DFT results

charge-compensated Yb-doped tetragonal Hf0.5Zr0.5O2 (P42/nmc) with Yb on 18.8% of cation sites and vacancies on 4.69% of O sites, stress-free, one quasi-random Hf13Zr13Yb6O61 cell by r²SCAN+rVV10 (remark: nearer to cubic than to tetragonal) -> effective coordination number of Yb 7.5, mean bond length of Yb 2.289 Å, effective coordination number of Hf 6.7, mean bond length of Hf 2.138 Å, effective coordination number of Zr 6.9, mean bond length of Zr 2.160 Å
monoclinic P21/c HfO2 with 6.25% cation-site Yb doping and 1.56% of O sites vacant for charge compensation, stress-free, one quasi-random Hf30Yb2O63 cell by r²SCAN+rVV10 -> effective coordination number of Yb 6.3, mean bond length of Yb 2.210 Å, effective coordination number of Hf 6.7, mean bond length of Hf 2.125 Å, effective coordination number of O 3.4, mean bond length of O 2.129 Å